DFT results

HSE06 gives VW$_3$Ir$_4$ (space group Imm2, orthorhombic) (remark: doubtful: the cell and its end members may not have kept one structure) an energy of mixing from VIr and WIr in the Cmmm structure of 21.63 meV/atom.